Computed values

calcium molybdenum iron silicide (Ca₂MoFeSi₂) (P4̄m2) by SevenNet-0 (machine-learned potential) => cell volume per atom 21 Å^3/atom
Ni-Al compound NiAl₂ (Immm), (001) biaxial strain, ε = -1.6% by DFT-PBEsol => cell volume per atom 13 Å^3/atom
La-Co-In compound La₁₁Co₄In₉ (Cmmm) by DFT-PBE => cell volume per atom 27 Å^3/atom
ordered AlAs₀.₅Sb₀.₅ (P3m1), (0001) biaxial strain, ε = +1% by PET-OMAD-S (machine-learned potential) => cell volume per atom 26 Å^3/atom
C₆PbSi₅ (P3m1) by DFT-PBEsol => cell volume per atom 11 Å^3/atom
CoCu2 (I4/mmm), +1% biaxial strain in the (110) plane by vdW-DF-cx => cell volume per atom 11 Å^3/atom
sodium silver selenide (NaAgSe) (P4/nmm), (001) biaxial strain, ε = -0.75% by DFT (LDA) => cell volume per atom 20 Å^3/atom
BaCaTiZrO6 (F-43m) by rigid-ion Morse (force field) => cell volume per atom 13 Å^3/atom